At the rev-vdW-DF2 level, the band of the bend of OH bonded to Hf and Si (one mode per cell) at the reacting site after the step O-HfI3* + H2S → O-HfI2(SH)* + HI (earlier: HfI4 binds at O-H and loses I as HI) on α-cristobalite SiO2(101) with 4.9 single silanols per nm² (1.6 nm² cell) (remark: not checked against measurements; the product may have lower forms) shows an I$_{IR}$ per cell (E ⊥ surface) of 140 km/mol.